Simulation summary

An O vacancy (charge +1; the missing O was bonded to 1 In, 1 Ga and 2 Zn; nearest metals Ga at 1.8 Å, Zn at 2.1 Å, Zn at 2.1 Å, In at 2.7 Å and In at 3.2 Å) in amorphous-phase InGaZnO4 was studied in hybrid DFT (HSE06) (remark: not checked against measurements; a learned potential made the glass), where its energy relative to the average of the two neighboring charge states (positive if this form is never stable) equals 1.38 eV.